Crystal  System  Theory  Remark  ΔE$_{rxn}$ for the ligand-uptake step [eV]
fluorinated α-Al$_2$O$_3$ (0001) surface with an F coverage of 15.3 nm⁻²  reaction AlI* + F* + SiI4(g) → AlI2* + SiFI3(g) at a top Al atom (originally bonded to 3 O and 3 F), 1.37 nm² supercell  RPBE//r2SCAN+rVV10  not checked against measurements  0.44